Calculated properties

## C$_8$H$_{20}$Br$_2$CoO$_6$ (P-1)
r2SCAN+rVV10 results
nearest neighbours (H–O): 0.98 Å
nearest neighbours (H–C): 1.09 Å
nearest neighbours (C–O): 1.43 Å
nearest neighbours (Co–O): 2.05 Å
nearest neighbours (H–Br): 2.28 Å

## Sr$_2$RhAg (Amm2)
r2SCAN results
remark: metallic, and in good metals electrons carry most of the heat
bulk over shear modulus: 2.01
longitudinal sound speed: 3.31 km/s
transverse sound speed: 1.81 km/s
mean sound speed: 2.02 km/s
Debye temperature: 198 K
minimum lattice thermal conductivity: 0.42 W/(m K)

## Ba2GaTe (Cmcm)
r2SCAN+rVV10 results
formation energy: -1.24 eV per atom

## CaN$_2$Br$_2$ (C2/m)
r2SCAN+rVV10 results
quadrupole coupling size (N): 5.67 MHz
highest NQR line (N): 4.26 MHz
field gradient Vzz (Br): -2.44 ×10²¹ V/m²
field gradient's asymmetry (Br): 0.07
quadrupole coupling size (Br): 18.2 MHz
highest NQR line (Br): 9.13 MHz

## Ba$_2$NdIrO$_6$ (Fm-3m)
r2SCAN results
states at the Fermi level per eV per atom of its element (Ba 5d): 0.063
states at the Fermi level per eV per atom of its element (Nd 5d): 0.12
states at the Fermi level per eV per atom of its element (Ir 5d): 1.63
states at the Fermi level per eV per atom of its element (O 2p): 0.17

## Tl3TcF7 (Cm)
r2SCAN+rVV10 results
mean electron effective mass: 29.00 electron masses

## Mn$_4$Si$_5$O$_{15}$ (P-1)
HSE06 results
sizes of the largest moments within atomic spheres (Mn): 4.20 μB

## Ba2Ag3In5 (P-4m2)
r2SCAN results
reflectance (450 nm): 58 %
reflectance (550 nm): 62 %
reflectance (633 nm): 57 %
reflectance (650 nm): 58 %

## Y$_3$Fe$_2$Ga$_9$ (Immm)
r2SCAN results
states at the Fermi level per eV per atom of its element (Y 4d): 0.42
states at the Fermi level per eV per atom of its element (Fe 3d): 0.64
states at the Fermi level per eV per atom of its element (Ga 4s): 0.025
states at the Fermi level per eV per atom of its element (Ga 4p): 0.15

## Cs$_2$Na$_2$ThO$_4$ (C2/m)
r2SCAN results
gap slope with pressure: 125 meV/GPa
calculated gap slope with log volume: -4.79 eV
calculated least direct gap slope with log volume: -5.08 eV
hydrostatic bulk modulus: 38.2 GPa

## Ti5Mn4Ga (P4/mmm)
r2SCAN results
bulk modulus: 105 GPa

## Sb3O4F (P2/c)
r2SCAN results
electrons per atom (filled shells, F 2p): 5.6
band centre from the valence band top (filled shells, F 2p): -3.93 eV

## ErNiGe2 (Immm)
r2SCAN results
absorption of a small sphere in water (400 to 700 nm): 14 μm²/μm³
absorption of a small sphere in water (700 to 1350 nm): 5.7 μm²/μm³

## LiAlS$_3$O$_6$Cl$_4$ (Pnma)
r2SCAN+rVV10 results
energy above hull: 90 meV/atom
cohesive energy: 3.92 eV/atom
density: 2.07 g/cm³

## Fe$_3$Rh$_4$Al (Pmmm)
r2SCAN results
colour CIELAB (L*): 79
colour CIELAB (a*): 1
colour CIELAB (b*): 0.00
colour CIELAB (C*): 1

## ZrPo (P6$_3$/mmc)
r2SCAN results
states at the Fermi level: 0.33 per eV per atom

## La2Cd2AsPO2 (P4mm)
r2SCAN results
volume: 20.4 Å³ per atom

## Cs$_2$PdBr$_2$Cl$_2$ (Cmmm)
r2SCAN+rVV10 results
field gradient Vzz (Cs): 4.61 ×10²¹ V/m²
field gradient's asymmetry (Cs): 0.89
quadrupole coupling size (Cs): 0.382 MHz
highest NQR line (Cs): 0.075 MHz
field gradient Vzz (Br): 38.0 ×10²¹ V/m²
field gradient's asymmetry (Br): 0.17

## Pd$_4$Sn (Fdd2)
r2SCAN results
states at the Fermi level per eV per atom of its element (Pd 4d): 0.37
states at the Fermi level per eV per atom of its element (Sn 5s): 0.10
states at the Fermi level per eV per atom of its element (Sn 5p): 0.36

## CaIrO$_3$ (P6$_3$22)
r2SCAN results
states at the Fermi level: 0.43 per eV per atom

## Mg$_3$Pd$_4$Ga (I4/mmm)
r2SCAN results
colour CIELAB (L*): 81
colour CIELAB (a*): 3
colour CIELAB (b*): 15
colour CIELAB (C*): 15

## Y$_2$TiPt$_3$Ga$_4$ (P-4m2)
r2SCAN results
colour CIELAB (L*): 79
colour CIELAB (a*): -1
colour CIELAB (b*): 10
colour CIELAB (C*): 10

## YGaGe$_2$ (P4/mmm)
r2SCAN results
remark: metallic, and in good metals electrons carry most of the heat
bulk over shear modulus: 2.26
longitudinal sound speed: 4.40 km/s
transverse sound speed: 2.32 km/s
mean sound speed: 2.59 km/s
Debye temperature: 286 K
minimum lattice thermal conductivity: 0.69 W/(m K)

## Zr$_5$Ga (P-62m)
r2SCAN results
volume: 21.9 Å³ per atom

## BaCeO3 (Imma)
r2SCAN results
electrons per atom (filled shells, O 2p): 4.9
band centre from the valence band top (filled shells, O 2p): -1.39 eV

## LiTlZnSe$_2$ (C2/m)
r2SCAN results
mean Bader basin volume (Li): 3.6 Å³
mean Bader basin volume (Tl): 32.0 Å³
mean Bader basin volume (Zn): 14.7 Å³
mean Bader basin volume (Se): 35.2 Å³

## ThPSe (P4/nmm)
r2SCAN results
interband ε2 (0.5 eV): 9.6
interband ε2 (0.75 eV): 2.4
interband ε2 (1 eV): 1.4
interband ε2 (1.25 eV): 1.3
interband ε2 (1.5 eV): 1.9
interband ε2 (2 eV): 3.0

## Ni5AlAs2 (Immm)
r2SCAN results
volume: 12.6 Å³ per atom

## YScCTe (P6$_3$mc)
r2SCAN results
electrons per atom (filled shells, Te 5p): 4.6
band centre from the Fermi level (filled shells, Te 5p): -3.22 eV

## NaSm$_3$SiS$_7$ (P6$_3$)
r2SCAN results
mean Bader charge (Na): 0.82 e
mean Bader charge (Sm): 1.98 e
mean Bader charge (Si): 2.71 e
mean Bader charge (S): -1.35 e

## LaCo$_2$P$_2$ (P4/nmm)
r2SCAN results
states at the Fermi level: 0.49 per eV per atom

## Tl$_2$Zr(BO$_3$)$_2$ (R-3m)
r2SCAN+rVV10 results
bulk over shear modulus: 2.35
longitudinal sound speed: 4.00 km/s
transverse sound speed: 2.09 km/s
mean sound speed: 2.33 km/s
Debye temperature: 289 K
minimum lattice thermal conductivity: 0.78 W/(m K)